{"compound": "Ti₃Fe₄", "space_group": "I4/mmm", "method": "PBEsol", "remark": "doubtful", "formation energy [eV/atom]": -0.1}
{"compound": "ScGaGe", "space_group": "Cmcm", "method": "SOGGA", "formation energy [eV/atom]": -0.6}
{"compound": "Ca₃SiO₅", "space_group": "I4/mcm", "expt.": "Ca3SiO5 (phase not stated): formation enthalpy = -688.1 kcal/mol (single crystal, 298 K)", "method": "PBEsol", "formation energy [eV/atom]": -3.0}
{"compound": "Hf₆MnAsP", "space_group": "P6̄", "system": "moments aligned ferromagnetically", "method": "HSE06", "remark": "doubtful: it includes the strain energy of another functional's geometry", "formation energy [eV/atom]": -0.6}
{"compound": "VFe₂Al", "space_group": "P4/mmm", "method": "RPA@PBEsol", "remark": "doubtful: it includes the strain energy of another functional's geometry", "formation energy [eV/atom]": -0.3}
{"compound": "Ta₃Cu₅", "space_group": "P4/mmm", "method": "r2SCAN", "formation energy [eV/atom]": 0.1}
{"compound": "Sc3Hf2TiIr6", "space_group": "Cmmm", "method": "PBEsol", "formation energy [eV/atom]": -0.9}
{"compound": "Ag₂NiCu₂Al₅", "space_group": "Cm", "method": "MACE-MPA-0 (machine-learned potential)", "formation energy [eV/atom]": -0.2}
{"compound": "Pb₃Cd₂Se₂Te₃", "space_group": "R3m", "method": "PBEsol", "formation energy [eV/atom]": -0.4}
{"compound": "V₂InO₆", "space_group": "C2/m", "method": "WC", "remark": "doubtful: it includes the strain energy of another functional's geometry", "formation energy [eV/atom]": -2.2}
{"compound": "CaMnPH", "space_group": "P63mc", "method": "HSE06", "remark": "not the ground state; doubtful: it includes the strain energy of another functional's geometry", "formation energy [eV/atom]": -0.6}
{"compound": "CuInCl₄", "space_group": "C2/m", "method": "PBEsol+D3(BJ)", "formation energy [eV/atom]": -0.9}